Formula  Symmetry  Functional  Remark  X-ray absorption cross section at the first maximum of the nitrogen K edge from the Bethe–Salpeter equation [Mb]
orthorhombic ZnSnN2  Pna21  the Bethe-Salpeter equation for an X-ray absorption spectrum (on r2SCAN's bands)  at one of N's 2 sites  2.05
(C₂H₁₀N₂)Br₂  C2/m  the Bethe-Salpeter equation for an X-ray absorption spectrum (on r2SCAN's bands)  -  8.16
ordered In₀.₇₅Al₀.₂₅N  Cm  the Bethe-Salpeter equation for an X-ray absorption spectrum (on r2SCAN's bands)  at one of N's 4 sites  1.67
CdSiN₂  Pna2₁  the Bethe-Salpeter equation for an X-ray absorption spectrum (on r2SCAN's bands)  at one of N's 2 sites  1.38
ZrBaN₂  P4/nmm  the Bethe-Salpeter equation for an X-ray absorption spectrum (on r2SCAN's bands)  at one of N's 2 sites  2.60
zinc-blende GaN  F-43m  the Bethe-Salpeter equation for an X-ray absorption spectrum (on r2SCAN's bands)  -  3.11